DFT results

compound & symmetry & system & method & remark & result \\
\hline
TiN(100) (clean surface) & - & reaction nPrCOOH → C4H7O2* + H* (by O-H scission, with the H going to the surface's N; nPrCOOH = butanoic acid), A = 1.16 nm², P = 10 Pa & transition-state theory on optB88-vdW//r2SCAN+rVV10 & r2SCAN+rVV10 missed its lab check on sticking probabilities; the saddle may be that of another motion & log10 of the reverse rate constant in s⁻¹ (250 °C) 8.5; log10 of the forward rate per site in s⁻¹, ignoring the reverse reaction (250 °C) 4.4 \\
O⁺ fragment ion production via e⁻ + CoOBr$_{2}$ → CoBr$_{2}$ + O⁺ + 2e⁻ in the gas phase & - & - & CCSD(T)//ωB97X-D3(BJ) & not checked against measurements; a large triples correction & thermochemical threshold energy at 0 K 15.60 eV \\
F-terminated Si(100)-(2×1) (one F per dimer atom) & - & one impact of a neutral 25 eV Ar atom, incident along the normal, on a line that passes 1.28 Å from F 1.5 Å above the top and 1.26 Å from Si at the top, slab at 0 K, depths below the host's highest atom, negative above it & r2SCAN molecular dynamics & one trajectory, not a mean & distance from the projectile to its nearest atom (at 33.6 fs) 2.25 Å; distance from the projectile to its nearest atom (at 41.8 fs) 2.10 Å; distance from the projectile to its nearest atom (at 80.9 fs) 2.62 Å; distance from the projectile to its nearest atom (at 140 fs) 2.65 Å; distance from the projectile to its nearest atom (at 161 fs) 2.96 Å; distance from the projectile to its nearest atom (at 203 fs) 3.56 Å \\
ZnCl$_{2}$(s) & Pna21 & etch reaction ZnCl2(s) + TMEDA(g) → ZnCl2(TMEDA)(g) (TMEDA = tetramethylethylenediamine) & RPBE//r2SCAN+rVV10 & only r2SCAN+rVV10 has a lab check's verdict & overall reaction energy per atom removed -0.58 eV \\
α-Al2O3 & R-3c & interstitial O, in its lowest form at each charge & HSE06 hybrid DFT & the supercell may bias an open shell's anisotropy; it may have changed its form; not checked against measurements & transition level above the valence band top at -2% biaxial strain in the (001) plane (+1/0) 0.983 eV \\
gas-phase ion-pair formation e⁻ + Si(OH)3(OEt) → Si(OH)2(OEt)⁺ + OH⁻ + e⁻ & - & - & CCSD(T)//ωB97X-D3(BJ) & not checked against measurements & thermochemical threshold energy at 0 K 10.50 eV \\
tungsten & Im-3m, #229 & P bound to a monovacancy, P neighboring 14 W, incl. vacancy formation, μ_P from PH$_{3}$ with H$_{2}$ as product & r2SCAN+rVV10 on rescaled r2SCAN geometries & not checked against measurements & solution energy (without zero-point energy) 1.25 eV; solution energy (with zero-point energy from r2SCAN) 1.04 eV \\
the reaction CNH2* → NH2* + C* on Si-terminated TiSi(210) (axes b < c < a) & - & - & harmonic transition-state theory on RPBE//rev-vdW-DF2 & the surface itself rearranges & log10 of the backward rate constant in s⁻¹ (300 °C, per site at unit coverages) 1.6 \\
CF2 adsorbed on bare α-MoO3(010) & - & coverage 0.77 per nm², intact & r2SCAN+rVV10 & electrons probably enter the slab's conduction band, so it's sensitive to the cell and method & deformation energy of the surface 4.39 eV; deformation energy of the adsorbate 0.09 eV; interaction energy of the deformed adsorbate and surface -6.82 eV; nonlocal dispersion term of the adsorption energy -0.20 eV; zero-point energy change on adsorption 0.15 eV; highest harmonic wavenumber of the adsorbate 1164 cm-1 \\
fluorinated monoclinic HfO2(-111), with 18.3 F per nm² & - & reaction Hf* + 4 F* + 4 Hhfac(g) → Hf vacancy + Hf(hfac)4(g) + 4 HF(g) at a top Hf atom (originally bonded to already come out onto the surface, 6.3 Å from its site, and has 6 F), in a rebuilt form of the surface, 1.31 nm² cell & r2SCAN+rVV10 & this method missed its lab check on which materials etch; the surface has many rebuilt forms, and lower ones may exist; the surface is metastable, as it has a lower form & overall reaction energy per atom removed 2.13 eV \\
Ga$_{2}$O$_{3}$ (amorphous) & - & O atom (bonded to 4 Ga at 1.91 to 2.24 Å), defect-free quenched configuration #4 & HSE06 on r2SCAN geometries & such values missed their lab check; a learned potential made the glass & quadrupole coupling C_Q of ¹⁷O 1.12 MHz \\
surface step CHCCHCHCHC(ads) → CCHCHCHC(ads) + CH(ads) on CsCl-structured RuSi(110) with mixed Ru/Si termination & - & - & r2SCAN+rVV10//rev-vdW-DF2 & the same calculation in rev-vdW-DF2 missed its lab check; the barrier may be too low, as DFT didn't follow the whole path & activation barrier from the adsorbed reactant 1.56 eV \\
wurtzite AlN alloyed with Er at 4.17% of the cation sites & - & stress-free, Al$_{46}$Er$_{2}$N$_{48}$ SQS supercell, one configuration, monodomain & DFT (PBEsol) & not checked against measurements & elastic constant C11 356 GPa; elastic constant C12 135 GPa; elastic constant C13 112 GPa; elastic constant C33 328 GPa; elastic constant C44 104 GPa \\
gas-phase dissociative ionization e⁻ + InMe(OSiH3) → InMe⁺ + SiH3O + 2 e⁻ & - & - & r2SCAN-D4//ωB97X-D3(BJ) & not checked against measurements & thermochemical threshold energy at 0 K 10.06 eV \\
SiClI$_{2}$* ⟶ SiI$_{2}$* + Cl* at the Si-terminated (011) facet of PtSi (lattice constants b < a < c) & - & - & harmonic transition-state theory on RPBE//rev-vdW-DF2 & an earlier saddle may be higher; further bonds break past the saddle & log10 of the backward rate constant in s⁻¹ (300 °C, per site at unit coverages) 9.3 \\
Bi2 Pt3 Se2 & I2$_{1}$3, #199 & r2SCAN-relaxed structure & r2SCAN with spin–orbit coupling + Boltzmann transport with a constant relaxation time & the same calculation in r2SCAN missed its lab check on Hall coefficients for a constant mean free path & ordinary weak-field Hall coefficient at 295 K (negative if electron-like) 5.06 ×10⁻¹⁰ m³/C \\
reaction NH* + O* → OH* + N* on Si-terminated CoSi2(111) precovered with 5.4 SiCl per nm² & - & surface cell area 1.12 nm² & harmonic transition-state theory on rev-vdW-DF2 & this method missed its lab check on clean surfaces' barriers; a lower minimum lies just before the saddle; only an estimate, as no saddle converged & log10 of the forward rate constant in s⁻¹ (200 °C, per site at unit coverages) 7.8; log10 of the forward rate constant in s⁻¹ (300 °C, per site at unit coverages) 9.0; log10 of the forward rate constant in s⁻¹ (400 °C, per site at unit coverages) 9.9 \\
the gas-phase dissociative electron attachment e⁻ + SiMe(NH2)2 → SiMe(NH2) + NH2⁻ & - & - & PBE0-D3(BJ)//ωB97X-D3(BJ) & not checked against measurements & thermochemical threshold energy at 0 K 2.34 eV \\
CO$_{2}$ adsorbed on Ni-terminated δ-Ni$_{2}$Si(100) (axes b < a < c) & - & - & detailed balance with unit sticking on rev-vdW-DF2 & this method missed its lab check on binding energies & log10 of the desorption rate constant in s⁻¹ (200 °C) 11.7; log10 of the desorption rate constant in s⁻¹ (300 °C) 12.4; log10 of the desorption rate constant in s⁻¹ (400 °C) 12.8 \\
dried amorphous SiO$_{2}$ surface with strained, exposed Si and a free OH density of 1.4 nm⁻² & - & C atom (in C4H10Ga; bonded to 3 H and C; one of 2 alike) of reacted GaEt3 (split into C4H10Ga (on O) and C2H5 (on Si)), surface concentration Γ = 0.69 nm⁻² & HSE06 ΔSCF on r2SCAN+rVV10 geometries & its lab check passed, but had no case like this; one small patch, and a learned potential made the glass; the surface is metastable, as it has a lower form; other products may be lower & core-level C 1s binding energy (from the vacuum level of the adsorbate-free surface, calibrated to one measured line) 290.26 eV \\
a shorted capacitor of polar (Pca21) HfO2 (001) between W(110) electrodes & - & 4 cation planes thick, bcc W strained to fit the film, abrupt single-domain model, polarization counted from cubic fluorite & r2SCAN+rVV10 & not checked against measurements; rough, as the film has no bulk-like middle & out-of-plane polarization in the film's middle as a share of the bulk's 112 % \\
electron ionization of gaseous Si(NCO)$_{3}$ with neutral loss of Si(NCO)$_{2}$ to leave NCO⁺ and 2 free electrons & - & - & CCSD(T)//ωB97X-D3(BJ) & not checked against measurements & thermochemical threshold energy at 0 K 14.91 eV \\
regular Si-N bond near the interface of nitrided SiO2 on the polar faces of 4H-SiC & - & 0.3 Å into the amorphous SiO2 from interface 1, the Si face, (0001), of 4H-SiC against nitrided SiO2, total charge 0, reaction: Si-N + H2 → Si-H + H-N & HISS & one path at one site in one model; not checked against measurements & energy of the initial state relative to the neutral site alone and H2 in the gas 0.52 eV; energy of the final state relative to the neutral site alone and H2 in the gas 1.18 eV \\
gas-phase reaction PtBr4 → PtBr3 + Br & - & - & a collision-limit estimate on PBE0-D3(BJ) & not checked against measurements; the functionals disagree widely; a ground state's spin is unsure & log10 of an upper bound on the high-pressure rate constant in s⁻¹ (200 °C) -0.6; log10 of an upper bound on the high-pressure rate constant in s⁻¹ (300 °C) 2.5; log10 of an upper bound on the high-pressure rate constant in s⁻¹ (400 °C) 4.6 \\
N_O in amorphous In-Ga-Zn-O (In:Ga:Zn = 10:1:1) & - & O site originally coordinated by Zn (1.97 Å), two In (2.13 and 2.21 Å) and Ga (2.15 Å) & HSE06 hybrid DFT & a learned potential made the glass; not checked against measurements, and a related check on crystals missed; one site in one model & transition level above valence band (+1/-1) 1.85 eV \\
hydroxylated (-111) face of monoclinic-phase HfO$_{2}$ bearing 2.3 terminal and 2.3 bridging OH groups per square nanometer & - & surface O atom (bonded to 2 Hf, and to C of the adsorbate; 0.7 Å below the adsorbate-free surface's top heavy atom) beside intact adsorbed W(CO)6, surface concentration Γ = 0.76 nm⁻² & r2SCAN ΔSCF on r2SCAN+rVV10 geometries & its lab check passed, but had no case like this; a bond of the surface opens & core-level O 1s binding energy (from the vacuum level of the adsorbate-free surface, calibrated to one measured line) 536.71 eV; core-level O 1s binding-energy shift (relative to the substrate's own line) 1.51 eV; initial-state part of the O 1s shift (relative to the substrate's own line) 1.04 eV; final-state (screening) part of the O 1s shift (relative to the substrate's own line) 0.47 eV \\
hexagonal germanium dioxide & - & v$_{\mathrm{O}}$-H$_{\mathrm{i}}$ pair, minimum-energy configuration at every charge state & HSE06 hybrid DFT & not checked against measurements & transition level above the valence band top at a hydrostatic volume change of -1.5% (+1/-1) 4.696 eV; transition level above the valence band top at a hydrostatic volume change of +1.5% (+1/-1) 4.698 eV; transition level above the valence band top at -2% biaxial strain in the (001) plane (+1/-1) 4.707 eV; transition level above the valence band top at +2% biaxial strain in the (001) plane (+1/-1) 4.674 eV; transition level above the valence band top at -1% strain under uniaxial stress along [100] in the most favourable orientation (+1/-1) 4.706 eV; transition level above the valence band top at +1% strain under uniaxial stress along [100] in the most favourable orientation (+1/-1) 4.691 eV \\
HfCl4 adsorbed on bare amorphous InGaZnO4 & - & coverage 0.86 per nm², intact & RPBE-D3//r2SCAN+rVV10 & not checked against measurements; one small patch, and a learned potential made the glass & adsorption energy (negative if bound) -2.77 eV \\
gas-phase dissociative ionization e⁻ + GaMe2(NSi2H6) → GaMe(NSi2H6)⁺ + CH3 + 2 e⁻ & - & - & CCSD(T)//ωB97X-D3(BJ) & not checked against measurements & thermochemical threshold energy at 0 K 9.54 eV \\
clean (001) surface of C54-type TiSi$_{2}$ & - & reaction [C2H3O2]* + Hf(NMe2)4 → NMe2* + [C2H3O2]Hf(NMe2)3* (Hf(NMe2)4 = tetrakis(dimethylamido)hafnium) at a full inhibitor layer of acetic acid (bound by AcOH → C2H3O2* + H*; 3.2 per nm²), less one molecule per cell,, 1.57 nm² supercell & optB88-vdW//r2SCAN+rVV10 & not checked against measurements; an unconfirmed saddle; the slab has a lower form & transition-state energy (relative to the separated reactants) -0.40 eV; activation barrier (from the adsorbed state) 1.40 eV \\
CuAu-type InGaAs$_{2}$ & - & Si$_{\mathrm{Ga}}$-H$_{\mathrm{i}}$ pair, In and Ga in alternate (001) planes (the real alloy is mostly random), charge 0, Cs symmetry, local vibrational mode: the highest of 5, mainly a stretch of Si-H & r2SCAN meta-GGA & - & isotope shift of the harmonic wavenumber (D in place of the defect's H) -549.4 cm-1; harmonic H/D wavenumber ratio (D in place of the defect's H) 1.393; isotope shift of the harmonic wavenumber (³⁰Si in place of ²⁸Si at the defect's Si) -1.9 cm-1 \\
antipolar orthorhombic (Pbca) HfO2 with Si on 12.5% of the cation sites, with the dopants filling adjacent cation planes in turn, normal to the polar phase's a axis & - & stress-free, Hf28Si4O64 cell & HSE06 on r2SCAN+rVV10 geometries & not checked against measurements & highest filled level relative to the polar Pca21 phase's (aligned at the anions) 0.09 eV; lowest empty level relative to the polar Pca21 phase's (aligned at the anions) -0.19 eV \\